formula  space group  case  theory  remark  result
Ga₄AlN₂As₃  No. 160  neutral As vacancy (VAs) (site 2 of 3), 30-atom cell, μi = μi(pure element)  MACE-MPA-0 (machine-learned potential)  -  E_form 0.99 eV
orthorhombic lanthanum indate  -  -  r2SCAN meta-GGA  -  ΔHf -2.85 eV per atom
Mg₄ZnSe₅  No. 160  -  HLE17  -  effective mass of electrons 0.26 m_0
TlIn₄I₅  No. 12  neutral In vacancy (VIn) (site 2 of 2), 30-atom cell, μi = μi(pure element)  PET-OMAD-S (machine-learned potential)  -  E_form -0.10 eV
Ga₂AlAsTe₃  No. 8  -  HSE03  -  calculated lowest direct bandgap 0.601 eV
Zr₂PtGa₂  No. 127  neutral Pt vacancy (VPt), 30-atom cell, μi = μi(pure element)  PET-OMAD-S (machine-learned potential)  -  E_form 3.25 eV
Y₆Ru₅Ag  No. 71  -  HSE06 hybrid DFT  -  DOS near EF (about ±0.4 eV) 0.428 states/eV per atom
MgTi₂Sn  No. 123  Mg-site In (InMg), on 1 of 8 sublattice sites  WC  doubtful: it includes the strain energy of another functional's geometry  substitution energy -0.28 eV
MgZr₂N₃  No. 62  (001) facet, 4.8 Å thick  HSEsol  -  workfunction 2.83 eV
WRu₆Al₅  No. 65  (010) facet, 19.0 Å thick  HSE06 hybrid DFT  -  workfunction 4.73 eV
Y2Se3  R-3c  -  GGA-PBEsol  -  elastic modulus C33 85.59 GPa; elastic modulus C44 25.69 GPa; Poisson's ratio (Voigt–Reuss–Hill average) 0.359; longitudinal wave velocity of the polycrystalline aggregate 4.299 km/s; transverse wave speed cT in a polycrystalline solid 2.018 km/s; ΘD (elastic) 222.8 K
chalcopyrite CuBS₂  -  B-site Ni (NiB), on 1 of 10 sublattice sites  AM05  doubtful: the moment doesn't fit the electron count, so bands are partly filled on this k-mesh  net magnetic moment of the simulation cell (spin only) 2.554 μB; largest single-site spin moment (m_max) 1.001 μB